Computed values

Li2FeO3 (Cmc21), +1% biaxial strain in the (100) plane / DFT-PBEsol / largest Li–ligand distance in the first coordination shell 2.029 Å / εzz (z normal to the (100) plane) -0.657 %
ordered LiGa0.5Al0.5O2 (C2221), biaxially strained by -1% in the (001) plane / DFT-PBE / largest Li–ligand distance in the first coordination shell 2.051 Å / εzz (z normal to the (001) plane) 0.841 %